First-principles data

Ca4Mg4Co3H19 [R3]; DFT-r2SCAN; density 2.57 g/cm³; E_hull (compound itself excluded from the hull) 12 meV per atom; E_coh per atom 2.90 eV atom⁻¹
NaNd(CO3)2 [Pmc21]; DFT-PBE; density 3.99 g/cm³; E_hull (compound itself excluded from the hull) -92 meV per atom
MnInGaO₄ (manganese indium gallium oxide) [R3m]; r²SCAN+U+rVV10; E_f -2.0 eV atom⁻¹
BaAu₂Se₂ (barium gold selenide) [P4₁2₁2]; DFT-HSE06; calculated bandgap 2.0 eV
Ni₆CuAl intermetallic [P4/mmm]; DFT-r2SCAN; site magnetic moment (max.) 0.62 μB; magnetisation μ0M 0.39 T; absolute value of the spin polarization at EF 50 %; magnetic energy difference ΔE = E_other − EFM (lowest-energy other order) 43 meV per magnetic atom
Li6Rh3Si [P-6m2]; DFT-PBE; magnetic moment per atom 0.0 Bohr magnetons per atom
hexagonal sodium yttrium fluoride [P6̄]; DFT-r2SCAN; volume 12 Å³ per atom
AgHgTeI [Pmma]; HSE06+D3; calculated smallest direct gap 2.37 eV; density 7.14 g/cm³; E_hull (compound itself excluded from the hull) 33 meV per atom
KGaTeO5 [P-1]; DFT-PBEsol; thermal pressure coefficient at 300 K (PBEsol) 2.10 MPa/K
La₄Y₃Pd₃ intermetallic [P6₃mc]; DFT-PBE; E_f -0.5 eV atom⁻¹
Gd₂Ni₅Cu₈Al₄ intermetallic [C2/m]; DFT-r2SCAN; B0 137 GPa
LuSbO₄ [I4₁/a]; r²SCAN+rVV10; density 8.35 g/cm³; E_hull (compound itself excluded from the hull) 58 meV per atom; E_coh per atom 5.75 eV atom⁻¹